crystal  symmetry  case  theory  remark  result
RuPt  P4/nmm  -  SCAN  -  average volume per atom 14.1 A^3/atom
vacancy-ordered double perovskite rubidium hexabromostannate  -  -  DD-r2SCANH  -  computed energy band gap 3.88 eV
Mg2AgZn2Hg  C2/m  -  WC  -  minimum optical phonon frequency ω_min at the Γ point (imaginary modes negative) -25.55 cm⁻¹
As4Se5  P2_1/m  -  MS0  doubtful: it includes the strain energy of another functional's geometry  E_f -0.08 eV/atom
BaAgGa3  I-4m2  -  r2SCAN+rVV10  -  E_f -0.43 eV/atom
Co5AlIn2  I4/mmm  -  WC  doubtful: it includes the strain energy of another functional's geometry  formation energy referenced to the Im-3m phases of Co5Al3 and Co5In3 47.69 meV/atom
In5NAs4  Imm2  -  PET-OMat-S (machine-learned potential)  -  E_f -0.10 eV/atom
MgHgZn2Se4  I-42m  -  B1WC  -  computed Eg (direct) 1.814 eV
Ba2NiSi3  Pmm2  -  PBEsol  without LO-TO splitting  top zone-centre optical mode 402 cm⁻¹
PbGe2Cl6  C2/m  -  HSE06  -  computed energy band gap 3.83 eV
Cs2CaI4  I4/mmm  (001) biaxial strain, ε = +1.6%  PBEsol+SOC  -  computed Eg (direct) 3.489 eV
SnRuGe  F-43m  -  HSE06  doubtful: it includes the strain energy of another functional's geometry  E_f -0.01 eV/atom